Calculated properties

1. hydroxylated α-cristobalite SiO₂(101) with 4.9 single silanols per nm², reaction O-Fe(C5H5)* + H2O + H2O → O-Fe(OH)* + CpH + H2O (co-reactant's ligand exchange; following O-H* + FeCp2 → O-Fe(C5H5)* + CpH; the grafted Fe is bonded to one O and one OH of the surface), in-plane supercell area 1.63 nm²: transition-state theory on HSE06-D3(BJ)//r2SCAN+rVV10 (remark: r2SCAN+rVV10 missed its lab check on barriers; the products lie above the transition state) log10 of the rate constant in s⁻¹ from the adsorbed state at 100 °C -2.9, log10 of the rate constant in s⁻¹ from the adsorbed state at 200 °C 0.2, log10 of the rate constant in s⁻¹ from the adsorbed state at 300 °C 2.3, log10 of the rate constant in s⁻¹ from the adsorbed state at 400 °C 3.7
2. Ge(001)-(2×1) with no spectator adsorbates around the reaction site, reaction BCl* → B* + Cl* (decomposition of an adsorbed fragment; the group's Cl moves to a surface Ge atom that is two bonds from its site) bridging the two atoms of one dimer (Ge and Ge), in-plane supercell area 2.56 nm²: transition-state theory on r2SCAN+rVV10 (remark: this method missed its lab check on barriers) log10(k/s⁻¹) at 300 °C 1.6, log10(k/s⁻¹) at 400 °C 3.3, log10(k/s⁻¹) at 500 °C 4.5